DFT results

## Li2CaBr4 in C2/m
LDA (VWN) results
calculated energy band gap: 4.35 eV

## RhBiS in P2₁3
PBEsol results
calculated energy band gap: 0.37 eV

## FrNa₂AsS₄ in I4̄2m
r2SCANh results
calculated energy band gap: 3.15 eV

## ordered LaTa₀.₅Nb₀.₅O₄ in Cm
DD-r2SCANH results
calculated energy band gap: 5.19 eV

## ScInN2 in P3m1, at 12 GPa
r2SCAN results
calculated energy band gap: 0.91 eV

## ScZn3 in Fm-3m
HISS results
calculated energy band gap: 0.00 eV

## ordered Zr₀.₂₅Ti₀.₇₅C in Cmmm
BLYP results
calculated energy band gap: 0.00 eV

## Se₄O₉ in R3̄, -3% biaxial strain parallel to (0001)
HSE06+D3(BJ) results
calculated energy band gap: 3.40 eV